When a neutral missing Al atom (VAl) (site 3 of 3) in Mg5Al9 in R-3m (Mg-rich limit, 56-atom supercell) is calculated with LAK (remark: doubtful: it includes the strain energy of another functional's geometry), the formation energy E_f is 0.6 eV. When Nb substituting for Ge in MgGeP2 in I-42d (1 in 8) is calculated with evGW@r2SCAN, the computed largest spacing between adjacent energy levels near the Fermi level is 0.955 eV and the computed energy gap between occupied and unoccupied states is 0.830 eV. Measurements on undoped MgGeP2 (sphalerite, F-43m) find a band gap of 2.0 eV. We ran HSE06 on an Ag-for-Au substitution (AgAu) in Sr3Pt7Au2 in C2/m (1-in-6 replacement) and found that its energy of substitution is 0.2 eV. When BaZnSn (11-20) in P6_3/mmc (9.3 Å thick) is calculated with r2SCAN+SOC, the computed direct band gap is 0.277 eV. We ran r2SCAN on TaNbSnO6 in Cm (remark: doubtful: the cell and its end members may not have kept one structure) and found that its mixing energy relative to Ta2SnO6 and Nb2SnO6 in the C2/m structure is -6.324 meV/atom. When neutral antisite Te on the Cu sublattice (TeCu) (site 2 of 3) in Cu6NbWTe8 in P-4m2 (32-atom supercell, referenced to the pure elements) is calculated with BEEF-vdW (remark: doubtful: it includes the strain energy of another functional's geometry), the formation energy E_f is 2.4 eV. We ran HSE06 on a Ga-for-Cd substitution (GaCd) in MgCdZnS3 in Cm (doped with 16.7% gallium) (remark: doubtful) and found that its net μ_spin per cell is 0.500 Bohr magnetons and its max. atomic spin moment m_s is 0.156 Bohr magnetons. When UAu2 (10-10) in P6/mmm (4.1 Å thick) is calculated with r2SCAN (remark: not the ground state), the work function Φ is 4.7 eV.